Compound, Space group, Case, Method, Result
BaLa5Se8, "I-4, tetragonal", in the BaLa5S8 lattice, r2SCAN+D4, D(E) averaged from about 0.4 eV below to about 0.4 eV above E_F 0.513 states/eV per atom
Sc3CoAg2, "Cmmm, orthorhombic", -, MVS, D(E) averaged from about 0.4 eV below to about 0.4 eV above E_F 0.726 states/eV per atom
Cu3AsS3Se, "Cm, monoclinic", -, r2SCAN-L, D(E) averaged from about 0.4 eV below to about 0.4 eV above E_F 0.269 states/eV per atom
γ-Ti3O5, C2/c, -1.2% uniaxial strain along [100], PBEsol, D(E) averaged from about 0.4 eV below to about 0.4 eV above E_F 0.688 states/eV per atom; strain energy per atom 0.759 meV/atom; tension-positive uniaxial stress -1.940 GPa
Lu9Al3O2, P-3m1, on the lattice of Sc9Al3O2, r2SCAN, D(E) averaged from about 0.4 eV below to about 0.4 eV above E_F 0.619 states/eV per atom
NiRuAl3, "I4mm, tetragonal", -, vdW-DF, D(E) averaged from about 0.4 eV below to about 0.4 eV above E_F 0.287 states/eV per atom
LiNbCoAl, "P-43m, cubic", -, LDA, D(E) averaged from about 0.4 eV below to about 0.4 eV above E_F 0.547 states/eV per atom
Sc3UCo6Ge2, "P3m1, trigonal", -, r2SCAN+SOC, D(E) averaged from about 0.4 eV below to about 0.4 eV above E_F 0.996 states/eV per atom
Co2O3, "Ia-3, cubic", in the Mn2O3 lattice, r2SCAN, D(E) averaged from about 0.4 eV below to about 0.4 eV above E_F 0.366 states/eV per atom; spin polarization near E_F -15.19 %; maximum local spin moment 1.928 μ_B
Sn3S2Se2Te2, P-3m1, P3m1 order with 17% unlike pairs, LDA, D(E) averaged from about 0.4 eV below to about 0.4 eV above E_F 0.277 states/eV per atom
Co5PdAl6, "Cmmm, orthorhombic", uniaxial [010] strain of +1%, PBEsol, D(E) averaged from about 0.4 eV below to about 0.4 eV above E_F 0.524 states/eV per atom; spin polarization near E_F 15.81 %; maximum local spin moment 0.302 μ_B; strain energy per atom 0.534 meV/atom; tension-positive uniaxial stress 1.742 GPa
Co4Si, "I4/m, tetragonal", ↑↓↑↓ spin stacking of (001) planes, r2SCAN, D(E) averaged from about 0.4 eV below to about 0.4 eV above E_F 1.349 states/eV per atom; maximum local spin moment 0.000 μ_B; energy difference ΔE relative to the calculation started from ferromagnetic (FM) order 198.6 meV per Co atom
CrTi2HfC2N2, Cm, Cm order with 29% unlike pairs, r2SCAN, D(E) averaged from about 0.4 eV below to about 0.4 eV above E_F 0.207 states/eV per atom; spin polarization near E_F -21.80 %; maximum local spin moment 2.573 μ_B
Sr4Hf3RuO12, "P4/mmm, tetragonal", -, BEEF-vdW, D(E) averaged from about 0.4 eV below to about 0.4 eV above E_F 0.231 states/eV per atom; maximum local spin moment 0.002 μ_B
Nb6Zn7, R-3m, -, HSE06, D(E) averaged from about 0.4 eV below to about 0.4 eV above E_F 0.435 states/eV per atom
PtNi3Si4, "Cmc21, orthorhombic", sheared by +0.75% between the [100] and [010] axes, r2SCAN, D(E) averaged from about 0.4 eV below to about 0.4 eV above E_F 0.275 states/eV per atom; strain energy per atom 0.252 meV/atom; tangential stress 0.851 GPa
Ir4Mn, "C2/m, monoclinic", -, PBEsol, D(E) averaged from about 0.4 eV below to about 0.4 eV above E_F 0.953 states/eV per atom; maximum local spin moment 2.229 μ_B
PtPdV6Si4, "Pm, monoclinic", -, PBEsol, D(E) averaged from about 0.4 eV below to about 0.4 eV above E_F 0.747 states/eV per atom
Y5Ge3, "P63/mcm, hexagonal", at 6 gigapascals, rSCAN, D(E) averaged from about 0.4 eV below to about 0.4 eV above E_F 0.516 states/eV per atom
La3CdO4, "Pm-3m, cubic", -, r2SCAN, D(E) averaged from about 0.4 eV below to about 0.4 eV above E_F 0.366 states/eV per atom; G_H 41.04 GPa; E_VRH 110.5 GPa; Poisson's ratio (Voigt–Reuss–Hill average) 0.346; longitudinal sound speed in the polycrystalline material 4.880 km s⁻¹; transverse elastic wave velocity in the polycrystal 2.368 km s⁻¹
Co6NiPd, Pm, Pm order with 67% unlike pairs, PBEsol, D(E) averaged from about 0.4 eV below to about 0.4 eV above E_F 0.986 states/eV per atom; spin polarization near E_F -59.78 %; maximum local spin moment 1.748 μ_B; total-energy difference E − E(ordered Pmm2) -2.367 meV/atom
Nb2WReS8, Pmm2, Pmm2 order with 57% unlike pairs, r2SCAN+rVV10, "D(E) averaged from about 0.4 eV below to about 0.4 eV above E_F 0.261 states/eV per atom; E_rel (reference: Pmm2 ordering, 0% unlike pairs) -106.8 meV/atom"
Co2Cu5Ni5, "C2/m, monoclinic", in the Co2Pt5Ni5 lattice, r2SCAN, D(E) averaged from about 0.4 eV below to about 0.4 eV above E_F 0.939 states/eV per atom; spin polarization near E_F -63.04 %; maximum local spin moment 2.133 μ_B
BiSb3S3, "R-3m, rhombohedral", "(0001) biaxial strain, ε = -2%", rVV10, "D(E) averaged from about 0.4 eV below to about 0.4 eV above E_F 0.120 states/eV per atom; strain energy per atom 5.929 meV/atom; average in-plane normal stress (+ tensile, − compressive) -1.719 GPa"